[r2SCAN] MnB2(102) slab [Pnma, no. 62]: electron work function = 3.96 eV [experiment: MnB2 (P6/mmm): work function 4.13 eV (298 K)]
[r²SCAN+U+rVV10] Cu9O10 [C2/m, no. 12]: formation energy per atom = -0.72 eV atom⁻¹
[r2SCAN] chalcopyrite CuAlS2: electronic dielectric permittivity εel (r2SCAN meta-GGA) = 6.00
[r2SCAN] AcGaO3 [Imma], (100) surface: E_surf = 1.42 J/m2
[HSE06] ScIn5GaAl5TeS17 [P1]: formation energy per atom = -1.01 eV atom⁻¹
[HSE06+D3] SrAgCuGeS4 [I-4]: theoretical Eg^dir = 2.03 eV, theoretical SOC-corrected band gap = 1.91 eV, mass per unit volume = 4.68 g/cm³, formation energy with respect to competing phases = 4 meV per atom
[HSE06] RbSr3Cu11CoO16 [Cm, no. 8]: theoretical Eg^dir = 2.46 eV, mass per unit volume = 4.99 g/cm³, formation energy with respect to competing phases = 19 meV per atom
[r²SCAN0] Ba24BeHf5O36 [P-1, no. 2]: theoretical band-gap energy = 2.92 eV
[the study of a defect (r²SCAN, against HSE06's band edges, with one trapped carrier's self-interaction removed)] Sr2IrTaO6 [P2_1/c, no. 14], sodium-for-strontium substitution: ΔHf of the defect at EF = E_VBM + Eg/2 in its most favorable growth limit = -0.61 eV
[r2SCAN] Ho2Pt [Pnma, no. 62]: cell volume per atom = 24.2 Å^3/atom
[r2SCAN] Ba2Pd3Ag14(10-11) slab [R-3m, no. 166]: E_surf = 0.88 J/m2
[r2SCAN] NiAl3(110) slab [Cmcm, no. 63], nonmagnetic calculation: E_surf = 1.38 J/m2
[r2SCAN] Ba4HfTiSe4S4 [Cmmm]: mass per unit volume = 5.19 g/cm³, formation energy with respect to competing phases = 0 meV per atom, E_coh = 5.07 eV atom⁻¹
[r²SCAN+rVV10] B-V2O5(111) slab: depth of the valence band maximum below the vacuum level in semilocal DFT = 7.95 eV, electron affinity at the semilocal level = 6.31 eV [experiment: V2O5 (Pmmn): electron affinity 6.46 eV]
[r2SCAN] Li2Sr3CaY2Mg10N12 [P3m1, no. 156]: elastic shear modulus = 80 GPa, Young's modulus (Y) = 194 GPa
[r2SCAN] La2Ta2O7Cl2 [C2/m, no. 12], face: (0 1 0): area-averaged γ of the equilibrium crystal shape (ECS) = 0.76 J/m2, surface area fraction of the dominant form on the equilibrium crystal shape = 26 %, flatness of the Wulff construction = 1.07, elongation of the equilibrium crystal habit = 1.24, equilibrium morphology sphericity = 0.90, formation energy of a 5 nm nanoparticle = -3.219 eV atom⁻¹
[r2SCAN] SrInGe4N7 [P6_3mc, no. 186]: mass per unit volume = 5.90 g/cm³, formation energy with respect to competing phases = -31 meV per atom, E_coh = 4.43 eV atom⁻¹
[r2SCAN] Li2BeSiSe4 [I-4], (301) surface: E_surf = 0.50 J/m2
[the study of a defect (r²SCAN, against HSE06's band edges)] Sr3TeO6 [P2_1/c, no. 14], hydrogen at an interstitial site: ΔHf of the defect at EF = E_VBM + Eg/2 in its most favorable growth limit = 0.83 eV
[r2SCAN] Ba2Zr2Al7Pb [P-3m1]: formation energy per atom = -0.40 eV atom⁻¹
[r2SCAN] Ta2NbAu4 [I4/mmm, no. 139]: elastic shear modulus = 62 GPa, Young's modulus (Y) = 167 GPa
[HSE06] Cd2SnSe4 [I-4, no. 82]: theoretical band-gap energy = 1.66 eV
[r2SCAN] Sc4Ru3Ga(110) slab [Im-3m, no. 229] (remark: on the Sc2RuGa side of (110), C next to Ru and Sc, H to Ru): activation barrier Ea for dissociative adsorption of CH4(g) calculated with the r2SCAN functional = 0.27 eV, r2SCAN CH4* dissociation barrier = 0.38 eV, r2SCAN TS energy for CH4 dissociation relative to the gas-phase molecule and clean surface = 0.27 eV
[r2SCAN] CdGa4S7 [C2, no. 5]: mass per unit volume = 3.82 g/cm³, formation energy with respect to competing phases = 10 meV per atom, E_coh = 3.56 eV atom⁻¹